Task: estimate the r2SCAN result for Fe6GeTe3 in P63/m.
Answer: largest atomic magnetic moment 2.76 Bohr magnetons, magnetic polarization J 0.97 T, Fermi-level spin polarization magnitude 20 % and energy of the lowest non-ferromagnetic order relative to the ferromagnetic state 5 meV per magnetic atom

Task: estimate the r2SCAN result for TaFe4Al2 in R-3m.
Answer: K0 155 GPa

Q: What does r2SCAN give for MgCr2N3 in P-3m1?
A: The theoretical density is 5.22 g/cm3, the signed distance to the hull of all other phases (positive above) is 11 meV atom⁻¹, the cohesive energy is 4.70 eV/atom and the DOS at the Fermi level is 0.54 per eV per atom.

Q: What does r2SCAN give for Zr2TaRe3 in R-3m?
A: The E_form is -0.40 eV/atom.

Q: What does PBEsol give for the (001) surface of TaNb2O3 in P4/mmm?
A: The specific surface energy is 1.74 J m⁻².

Q: What does r2SCAN give for Fe2Ge in Pbcm?
A: The magnetic moment per atom is 1.66 μB per atom.

Task: estimate the r2SCAN+rVV10 result for Mg2ZrIn4 in I4/mmm.
Answer: magnetic moment per atom 0.00 μB per atom

Q: What does r2SCAN+rVV10 give for BiIn2O3F3 in P21/c?
A: The theoretical density is 7.58 g/cm3, the signed distance to the hull of all other phases (positive above) is 33 meV atom⁻¹ and the cohesive energy is 4.33 eV/atom.

Task: estimate the r2SCAN+U result for PrVO3 in Pnma (remark: 4f moments left out).
Answer: magnetic moment per atom 0.00 μB per atom

Task: estimate the r2SCAN result for Hf6Nb43Ge23 in Pm.
Answer: theoretical density 8.90 g/cm3, signed distance to the hull of all other phases (positive above) 26 meV atom⁻¹, cohesive energy 6.12 eV/atom and DOS at the Fermi level 0.36 per eV per atom

Q: What does r2SCAN give for BaLaTi2N4 in P4/nmm?
A: The E_form is -1.60 eV/atom.

Task: estimate the r2SCAN result for TaPd in P4/nmm.
Answer: theoretical band gap 0.00 eV